Simulation summary

[r2SCAN] Sc4B2SbTe (P-6m2): formation energy = -0.62 eV per atom
[PET-OMat-S (machine-learned potential)] AgInSeTe (R3m): formation energy = -0.31 eV per atom
[PET-MAD-S 1.6 (machine-learned potential)] PdPbF6 (R-3): formation energy = -1.92 eV per atom
[r²SCAN+rVV10+SOC] Pb6STe5 (P-3m1): formation energy = -0.43 eV per atom
[LDA] Al2B4N5Sb (R3): formation energy = -0.78 eV per atom
[MS0] ScAuO (P4/nmm): formation energy = -2.30 eV per atom
[revTPSS] Sn3S2Se (P4/mmm) (remark: doubtful: it includes the strain energy of another functional's geometry): formation energy = -0.47 eV per atom
[RPA@r²SCAN] VCr3 (Fm-3m): formation energy = -0.04 eV per atom
[PET-OMat-S (machine-learned potential)] In2Ga3AsSb4 (Imm2): formation energy = -0.14 eV per atom
[r²SCAN+D4] BeCd5Se2Te4 (P3m1): formation energy = -0.54 eV per atom
[BEEF-vdW] TiNiB (Cmcm) (remark: doubtful: it includes the strain energy of another functional's geometry): formation energy = -0.68 eV per atom
[WC] Cd3Hg2STe4 (Imm2) (remark: doubtful: it includes the strain energy of another functional's geometry): formation energy = -0.29 eV per atom
[MS1] CaZr2Pt2 (I4/mmm): formation energy = -0.90 eV per atom
[HSE06] MoCu2Al (P2/m) (remark: doubtful: it includes the strain energy of another functional's geometry): formation energy = 0.09 eV per atom
[HSE06] Ca2CuPt3 (R-3m): formation energy = -0.88 eV per atom
[HSE06] VMo2N3 (R32) (remark: doubtful: it includes the strain energy of another functional's geometry): formation energy = -0.67 eV per atom